| compound | system | method | remark | mean ΔE_rxn from zero up to this coverage [eV] |
|---|---|---|---|---|
| TiN (100) surface, bare before adsorption, with 11.2 × 10¹⁴ I atoms/cm² adsorbed | reaction I(g) → I(surface), 0.71 nm^2 surface supercell | RPBE//r2SCAN+rVV10 | not checked against measurements; a rebuilt layer, which a real surface needn't reach | -1.42 |